First-principles data

| crystal | system | functional | vacuum work function [eV] |
|---|---|---|---|
| Sr2Sn2Bi | (110) slab, ~9 Å thick, indexed on the ordered crystal's axes, outermost Sn replaced by Ge | DFT (PBEsol) | 2.99 |